DFT results

| Formula | Case | Functional | Remark | Onset energy of the oxygen K-edge NEXAFS spectrum at the 0.25 Mb level [eV] | Absorption-weighted mean photon energy ⟨E⟩ at the O K edge from 528 to 548 eV [eV] | Location of the 1st of 3 maxima in the O K-edge absorption cross-section [eV] | O K-edge XAS peak position (peak 2 of 3) [eV] | O K-edge XANES peak position (peak 3 of 3) [eV] |
|---|---|---|---|---|---|---|---|---|
| a-InGaZnO₄ at a low density of 5.24 g/cm³ | O atom (neighbours Ga at 1.86 Å (which has 4 O), Ga at 2.02 Å (5 O), In at 2.24 Å (6 O), In at 2.37 Å (5 O); 3.37 Å from the defect) at an O vacancy (charge 0; the missing O was bonded to 2 Ga and 1 Zn; nearest metals Zn at 1.5 Å, Ga at 1.5 Å, Ga at 2.6 Å, In at 3.3 Å and In at 3.8 Å), 1 eV smearing, energy calibration from the experimental ZnO peak position | r2SCAN with a full core hole | such values missed their lab check; a learned potential made the glass; includes a lasting rearrangement of the glass | 532.16 | 538.72 | 533.6 | 537.8 | 541.1 |